DFT results

DFT-PBE gives Au2BiAsO8 [C2] (+2% uniaxial strain along [100]) a first-shell As bond distance (max.) of 1.863 Å and a strain averaged over the two transverse directions of -1.103 %.